Calculated properties

zinc-blende GaAs (F-43m), Te on As's site next to a vacancy of Ga, charge 0, spin 1, about C3v symmetry, nucleus: As with 4 Ga at 2.45 to 2.48 Å, 4.12 Å from the atom with the most spin, mean of 6 alike by PBEsol on HSE06 geometries (remark: the ground state is unsure; probably depends on the cell's size; the isotropic part lacks core polarization; in a test radical the isotropic part was over 25% off the all-electron value) => isotropic part of the ⁷⁵As hyperfine interaction 5.55 MHz, axial component T of the As-75 hyperfine tensor (A∥ = a_iso + 2T) 7.71 MHz